Calculated properties

[PBEsol] yttrium indium nitride (Y3InN4) (Pmmm), neutral Y_In, 32 atoms/cell: average displacement of first-nearest-neighbor atoms away from the defect site = -0.016 Å, greatest distance moved by any host atom = 0.054 Å
[AM05] CoPd intermetallic, (11-20)-oriented film, ~8 Å thick, outermost Pd replaced by Pt: net magnetization = 1.15 μ_B/atom
[PBEsol] rosiaite-type CaSb2O6(11-20) surface, t_film = 5.3 Å: electron affinity = 5.46 eV
[HSEsol] Bi2Te3 (R-3m): calculated minimum direct energy gap = 0.548 eV; vs experiment: smallest direct gap = 0.18 eV
[PBE] L10 NiPt(110) surface (P4/mmm), t_film = 11.5 Å: net magnetization = 0.57 μ_B/atom
[PBEsol] W3GeSi5 (Fmm2), (010) surface, 13.7 Å film: DOS within ~0.2 eV of EF = 0.469 states/eV per atom
[PBEsol] Mo (Im-3m), (001) surface, 4.7 Å film: specific surface energy = 3.79 J/m^2; vs experiment: Mo (bcc, Im-3m): mean surface energy = 2.2 J/m²
[PBE+D3(BJ)] zirconium molybdenum sulfide (ZrMoS4) (P-6m2): a-axis length = 3.336 Å, c-axis lattice parameter = 12.02 Å
[PBEsol] Ge4SSeTe2 (Cm), (010) surface, 8.0 Å film: electron affinity = 4.12 eV
[LDA] potassium manganese telluride (K2MnTe2) (C2/c), Bi_Mn, 1 in every 6 substituted: net spin magnetisation per cell = 26 μ_B, largest local magnetic moment (spin contribution) = 4.642 μ_B
[optB86b-vdW] Cd2I3Cl (R-3m), sheet, 1 layer (remark: doubtful: it includes the strain energy of another functional's geometry): formation enthalpy = -0.90 eV/atom
[LDA] PbF2, (001) film, about 8 Å thick, with Sr for the outermost Pb: calculated band gap Eg = 4.38 eV
[HSE06@PBE] zinc-blende Si0.5Ge0.5(110) surface, slab thickness 6.0 Å, H-passivated: ionization potential (IP) = 5.08 eV
[PBE+D3] ordered InGa0.5Al0.5O3 (P-6m2), neutral V_O (next to 3 Al), 30-atom simulation cell, with respect to the elemental phases (remark: doubtful: it includes the strain energy of another functional's geometry): formation energy E_f = 6.21 eV
[PBE+D4] Sr4As2O(100) surface (I4/mmm), t_film = 7.3 Å (remark: doubtful: it includes the strain energy of another functional's geometry): specific surface energy = 0.86 J/m^2
[PET-OMat-S (machine-learned potential)] NaCl-type YBi: formation enthalpy = -0.88 eV/atom; vs experiment: formation enthalpy = -44 kcal/mol (NaCl type)